{"compound": "SiO2/Si0.75Ge0.25(001) strained to Si", "system": "Si dangling bond (backed by two Si and one Ge, a model of the Pb1 centre) near the interface, 1.0 Å into the Si0.75Ge0.25 from interface 1, total charge 0, reaction: Si• + NH3 → Si-NH2 + H", "method": "r2SCAN+rVV10", "remark": "one path at one site in one model; the bonds that change differ from those named; the released atom ends up bonded, not free; not checked against measurements", "initial-state energy relative to the isolated neutral dangling bond and gas-phase NH3 [eV]": -0.27, "apparent reaction barrier measured from the isolated neutral dangling bond and gaseous NH3 [eV]": 1.42}